Simulation summary

formula; space group; system; theory; work function [eV]
Sr2Pt2Cd; Immm; (112) surface; r2SCAN+rVV10; 2.97